Computed values

crystal; symmetry; case; theory; work function Φ [eV]
In2NSb; R3m; (11-20) surface, 7.8 Å film; PBEsol+D3(BJ); 4.2